First-principles data

crystal & symmetry & case & theory & remark & result \\
\hline
La₃Pt₂In₃ & No. 189 & neutral vacant La site, 24-atom supercell & WC & - & density of states within about 0.4 eV of the Fermi level 0.702 states/eV per atom \\
AuCuSn2 & P-1 & - & r2SCAN & - & density of states within about 0.4 eV of the Fermi level 0.328 states/eV per atom \\
Ti₂Ni₂CuAl₅ & No. 127 & - & MVS & - & density of states within about 0.4 eV of the Fermi level 0.404 states/eV per atom \\
epsilon-TiO & - & - & BEEF-vdW & - & density of states within about 0.4 eV of the Fermi level 0.266 states/eV per atom \\
Mo₄As₃P & No. 6 & neutral vacant P site, 32-atom supercell & HSE12s & - & density of states within about 0.4 eV of the Fermi level 0.466 states/eV per atom \\
SnGe₄C & No. 119 & Ga incorporated on the Ge sublattice (next to 2 Ge and 2 Sn), 1 out of 20 & r2SCAN & - & density of states within about 0.4 eV of the Fermi level 0.140 states/eV per atom \\
LaRuFeP2 & I-4m2 & Hf substituting for La, 1 in 5 & LDA & - & density of states within about 0.4 eV of the Fermi level 0.587 states/eV per atom \\
Ti3Pt4Si4 & C2/m & - & SCAN & - & density of states within about 0.4 eV of the Fermi level 0.469 states/eV per atom \\
IrB3 & P-6m2 & - & LAK & - & density of states within about 0.4 eV of the Fermi level 0.400 states/eV per atom \\
MgScNb₂N₄ & No. 10 & C incorporated on the N sublattice (next to 2 Mg, 3 Nb and 1 Sc), 1 out of 16 & MS-PBEl & doubtful: the cells may differ in a second way, such as a distortion that only some of them made, so their differences needn't come from the stated change & density of states within about 0.4 eV of the Fermi level 0.189 states/eV per atom \\
Mg₄IrRhSn₂ & No. 187 & neutral Rh on the Mg site (next to 1 Ir, 4 Mg, 3 Rh and 3 Sn), 32-atom supercell & r²SCAN+SOC & - & density of states within about 0.4 eV of the Fermi level 0.411 states/eV per atom \\
Ca₂Ru₃O₈ & No. 1 & Sb incorporated on the Ru sublattice (site 2 of 3), 1 out of 6 & PBEsol & - & density of states within about 0.4 eV of the Fermi level 0.406 states/eV per atom; spin polarisation near the Fermi level -14.77 %; net spin moment of the cell 1.055 μB; largest spin moment on one atom 0.584 μB \\